When aqueous [CeBr(H2O)8]³⁺ (tricapped trigonal prismatic, singlet) is calculated with B3LYP-D4/C-PCM with 12 explicit outer waters, the mean bond length ⟨Ce–Br⟩ is 2.883 Å, the average cerium–water bond length is 2.475 Å, the number of hydrogen bonds donated to outer-sphere water molecules is 12 and the hydrogen-bond number N$_{HB}$ (donor: outer waters, acceptor: solute) is 2.